| Formula | Space group | Theory | Modulus of rigidity [GPa] | Elastic modulus [GPa] |
|---|---|---|---|---|
| Ba₇PbCu₂₄O₃₂ | Fmmm, No. 69 | r2SCAN+U | 41 | 106 |
| LaAu2 | P6/mmm | DFT (r2SCAN) | 16 | 45 |